bare α-Al2O3(0001), surface Al atom (bonded to 3 O, and to Br of the adsorbate; 0.4 Å above the adsorbate-free surface's top heavy atom; one of 3 alike) beside intact adsorbed TiBr4, coverage 0.73 per nm² | HSE06 ΔSCF on r²SCAN+rVV10 geometries (remark: its lab check passed, but had no case like this; partly dissociated, with a bond stretched by over 18%; its calibration, in a metal, may not carry over) | Al 2p3/2 core ionization energy (relative to the vacuum level of the surface with no adsorbate, calibrated using one experimental peak) 78.91 eV